With DFT (LDA), we obtain for the (11-20) surface plane of rhombohedral silicon carbide (SiC) in R-3m, No. 166 (thickness t = 9.2 Å) an E_vac − EF of 5.1 eV. As measured, SiC (hexagonal, P63mc) has a work function of 4.4 eV (300 K).

Calculations on the (111) surface of L12 Ni3Pd in Pm-3m (8.4 Å film) with WC yield an E_vac − EF of 5.0 eV.